Q: What does DFT-PBEsol give for the (001) facet of VP4 (vanadium tetraphosphide) (C2/c) (film thickness 8.1 Å)?
A: The work function is 5.10 eV.

Task: estimate the DFT-HSE06 result for a slab cut parallel to the (100) plane of Ni2AgSn (~9 Å slab cut parallel to {0001} of the hexagonal parent structure, with Ge occupying the outermost Sn sites).
Answer: work function 4.60 eV